Formula  Space group  Case  Method  Remark  Result
ZrO2  Pca21  Pd on Zr's site  HSE  -  distance from the Pd atom to its nearest neighbour, O (charge +2) 1.92 Å; displacement of the Pd atom from the lattice site (charge +2) 0.53 Å; distance from the Pd atom to its nearest neighbour, O (charge +1) 1.94 Å; displacement of the Pd atom from the lattice site (charge +1) 0.40 Å; distance from the Pd atom to its nearest neighbour, O (charge 0) 1.96 Å; displacement of the Pd atom from the lattice site (charge 0) 0.35 Å
ZnO  -  Pd interstitial  r²SCAN  -  distance from the Pd atom to its nearest neighbour, O (charge +3) 2.02 Å; distance from the Pd atom to its nearest neighbour, O (charge +1) 1.99 Å; distance from the Pd atom to its nearest neighbour, O (charge 0) 2.02 Å
Si2ON2  Cmc2_1  Pd-on-Si substitution  DD-RSH-CAM  -  distance from the Pd atom to its nearest neighbour, O (charge -1) 1.92 Å; displacement of the Pd atom from the lattice site (charge -1) 0.43 Å; distance from the Pd atom to its nearest neighbour, O (charge -2) 2.01 Å; displacement of the Pd atom from the lattice site (charge -2) 0.41 Å; distance from the Pd atom to its nearest neighbour, O (charge -3) 2.03 Å; displacement of the Pd atom from the lattice site (charge -3) 0.70 Å
distorted-rutile NbO2  I4_1/a  Pd interstitial  HSE  this charge state isn't settled  distance from the Pd atom to its nearest neighbour, O (charge +4) 1.96 Å; distance from the Pd atom to its nearest neighbour, O (charge 0) 2.00 Å
monoclinic Ga2O3  -  Pd interstitial  DD-RSH-CAM  -  distance from the Pd atom to its nearest neighbour, O (charge +4) 1.94 Å; distance from the Pd atom to its nearest neighbour, O (charge +2) 1.93 Å; distance from the Pd atom to its nearest neighbour, O (charge +1) 1.98 Å; distance from the Pd atom to its nearest neighbour, O (charge 0) 1.98 Å
B-Ta2O5  C2/c  Pd interstitial  DD-RSH-CAM  -  distance from the Pd atom to its nearest neighbour, O (charge +4) 1.90 Å; distance from the Pd atom to its nearest neighbour, O (charge +3) 1.94 Å; distance from the Pd atom to its nearest neighbour, O (charge +2) 2.09 Å; distance from the Pd atom to its nearest neighbour, O (charge +1) 2.05 Å; distance from the Pd atom to its nearest neighbour, O (charge 0) 1.98 Å
HfO2  P4_2/nmc  Pd interstitial  r²SCAN  this charge state isn't settled  distance from the Pd atom to its nearest neighbour, O (charge +4) 1.97 Å; distance from the Pd atom to its nearest neighbour, O (charge +2) 1.97 Å; distance from the Pd atom to its nearest neighbour, O (charge +1) 2.12 Å; distance from the Pd atom to its nearest neighbour, O (charge 0) 2.13 Å; distance from the Pd atom to its nearest neighbour, O (charge -1) 2.17 Å
hexagonal La2O3  P-3m1  interstitial Pd  r²SCAN  -  distance from the Pd atom to its nearest neighbour, O (charge +4) 2.09 Å; distance from the Pd atom to its nearest neighbour, O (charge +3) 2.11 Å; distance from the Pd atom to its nearest neighbour, O (charge +2) 2.06 Å; distance from the Pd atom to its nearest neighbour, O (charge +1) 2.29 Å; distance from the Pd atom to its nearest neighbour, O (charge 0) 2.09 Å